Simulation summary

Crystal & System & Theory & Remark & Result \\
\hline
freestanding (0001)-oriented film of wurtzite AlN (P63mc, 6 cation layers thick) & 2×2 cell, with 1 × (F⁻ added on the positive face and H⁺ added on the negative face) per 33 Å² cell, faces named by its polarization as cut & r2SCAN+rVV10 & not checked against measurements; the film left that phase as it relaxed, and what it became depends on the search & layer-averaged bond length for cation layer 1 (layer 1 at the positive polar face) 1.837 Å; layer-averaged bond length for cation layer 2 (layer 1 at the positive polar face) 1.875 Å; layer-averaged bond length for cation layer 3 (layer 1 at the positive polar face) 1.878 Å; layer-averaged bond length for cation layer 4 (layer 1 at the positive polar face) 1.877 Å; layer-averaged bond length for cation layer 5 (layer 1 at the positive polar face) 1.871 Å; layer-averaged bond length for cation layer 6 (layer 1 at the positive polar face) 1.853 Å \\
unsupported 2-cation-layer slab model of the rutile (P42/mnm) SnO₂ (101) surface & before adsorption & r2SCAN+rVV10 & not checked against measurements & avg. bond length (cation layer no. 1 from the surface, top/bottom avg.) 2.039 Å \\
substrate-free HfO₂ film 5 cation layers thick, cut parallel to the (111) plane of the cubic Fm-3m crystal & double-sided H₂O adsorption, 4 per side per 44 Å² cell & r2SCAN+rVV10 & not checked against measurements; the film left that phase as it relaxed, and what it became depends on the search & avg. bond length (cation layer no. 1 from the surface, top/bottom avg.) 2.112 Å; avg. bond length (cation layer no. 2 from the surface, top/bottom avg.) 2.129 Å; avg. bond length (cation layer no. 3 from the surface, top/bottom avg.) 2.131 Å \\